Simulation summary

compound  space group  method  remark  net magnetization [μB per atom]
Tm$_3$Fe$_2$Ge$_3$  Cmcm  r2SCAN  4f moments left out  0.00
La3Ni4Ge4  Immm  r2SCAN  -  0.00
Rh$_4$Zn$_3$Ge  P4/mmm  r2SCAN  -  0.00
Ce2Pt6Al  P-3m1  r2SCAN  -  0.00
tetragonal LiInO$_2$  -  HSE06+D3  -  0.00
scheelite-type TmVO$_4$  -  r2SCAN  4f moments left out  0.00
BaTaSe3  P63/mmc  r2SCAN+rVV10  -  0.00
Ca$_3$La$_3$(BO$_3$)$_5$  P6$_3$mc  r2SCAN  -  0.00
Sc$_5$SbSe$_5$  C2/m  r2SCAN  -  0.00
Cs3YF6  I4/mmm  r2SCAN0  -  0.00
CdZn$_3$Se$_4$  P$\bar{4}$3m  r2SCAN  -  0.00
Ti$_4$O$_5$  I4/m  r2SCAN  -  0.00
HgAu2SiSe3S  Cm  r2SCAN+rVV10  -  0.00
Mg$_3$Hg$_2$Se$_5$  C2  r2SCAN+rVV10  -  0.00
CsK(ClO$_4$)$_2$  P2$_1$/m  r2SCAN  -  0.00
Sc3Sb2Se  P-3m1  r2SCAN  -  0.00
AlS  R3m  r2SCAN+rVV10  -  0.00
pyrite-type Ir$_3$Te$_8$  R$\bar{3}$  r2SCAN+rVV10  -  0.00
In6MoO12  R-3  r2SCAN  -  0.00
Sr$_3$Zn$_3$Al  C2/m  r2SCAN  the magnetic order is undecided  0.04
PtTh3Te2  C2/m  r2SCAN+rVV10  -  0.00
YCoGe2  Cmcm  r2SCAN  -  0.00
ZrNb$_3$Al$_2$C$_2$  P3m1  r2SCAN  -  0.00
TlBi$_2$Te  P4/mmm  r2SCAN+rVV10  -  0.00
MgCoNi  Imma  r2SCAN  -  0.69
Sc$_5$As$_4$Te  Immm  r2SCAN  -  0.00
MoP2  Cmc21  r2SCAN  -  0.00
Cu$_2$MgSiSe$_2$S$_2$  C2  r2SCAN  -  0.00
Dy3Cu3Sb4  I-43d  HSE06  4f moments left out  0.00
ScInS$_3$  Fddd  r2SCAN  -  0.00
CdZn$_2$Se$_3$  Cc  r2SCAN  -  0.00
Cd$_3$ZnO$_4$  Pmn2$_1$  r2SCAN  -  0.00